AuNiSn (P4/nmm); MACE-MPA-0 (machine-learned potential); B_0: 96 GPa
Zn5HgS5Se (P3m1, No. 156); PBEsol; B_0: 72 GPa